Computed values

RPBE on r2SCAN geometries gives Ru substituting for W at the (110) stacking fault in tetragonal WSi2 in No. 139 (with a shift of 1/4[1-11]) (remark: not checked against measurements) a ΔE_seg (site adjacent to the fault plane, nearest position, negative = segregation favored) of -0.129 eV.